[Sn(NH2OH)(H2O)4]2+ (solvent: water), roughly square pyramidal, singlet, ligand bound by 1 O on N, protonated at amine N; ligand, in any protonation state: hydroxylamine / B3LYP-D4/C-PCM with no outer waters / bond length from Sn to the ligand's O on N: 2.171 Å / shortest Sn–OH2 bond length: 2.426 Å / maximum Sn–O(water) bond length: 2.728 Å